4H-carborundum, interstitial titanium atom (Tiᵢ), 4H host, spin-1 center in the +2 charge state, close to C_3v symmetry
functional: DD-PBE0 on HSE06 geometries
net spin on all the C atoms: 0.55 electrons
net spin on all the Si atoms: 0.36 electrons
net spin on all the Ti atoms: 1.10 electrons

elemental silicon (Si), interstitial carbon atom (Cᵢ), charge state -1, total spin 1/2, point group approx. Cs
functional: DD-PBE0 on HSE06 geometries
net spin on all the C atoms: 0.01 electrons
net spin on all the Si atoms: 0.99 electrons

α-quartz SiO2 (space group P3221), C on O's site next to interstitial Cu, charge 0, spin 1/2, about C1 symmetry
functional: r2SCAN on HSE06 geometries
net spin on all the C atoms: 0.69 electrons
net spin on all the Cu atoms: 0.15 electrons
net spin on all the O atoms: 0.11 electrons
net spin on all the Si atoms: 0.05 electrons

cubic diamond (carbon), nitrogen-vacancy (NV) center (N_C–v_C), charge state -2, total spin 1/2, point group approx. Cs
functional: PBEsol on HSE06 geometries
net spin on all the C atoms: 0.99 electrons
net spin on all the N atoms: 0.01 electrons

wurtzite ZnO (space group P63mc), C on O's site, charge -1, spin 1/2, about C1 symmetry
functional: r2SCAN on HSE06 geometries
net spin on all the C atoms: 0.59 electrons
net spin on all the O atoms: 0.18 electrons
net spin on all the Zn atoms: 0.23 electrons

m-hafnium(IV) oxide, carbon-on-oxygen substitution (C_O), defect charge +1, S = 1/2, O position (3 × Hf, d_avg = 2.08 Å), ~C1 point symmetry
functional: r2SCAN on HSE06 geometries
net spin on all the C atoms: 0.72 electrons
net spin on all the Hf atoms: 0.06 electrons
net spin on all the O atoms: 0.22 electrons